First-principles data

* Pb2SeTe (P4/nmm, no. 129): DFT-HSE06 (remark: doubtful: it includes the strain energy of another functional's geometry) formation energy from the elements -0.52 eV atom⁻¹